DFT results

formula	theory	remark	result
CuSe₂ (010) on a Si₂N₂O (110) substrate	r²SCAN+rVV10	this method failed a lab check: work of separation	work of separation 0.714 J/m²
monoclinic HfZrO₄ (001) [ferroelectric hafnia (100)] on a c-BN (100) substrate	r²SCAN+rVV10	-	work of separation 4.79 J/m²; shortest distance across 1.54 Å; interface dipole -3.31 eV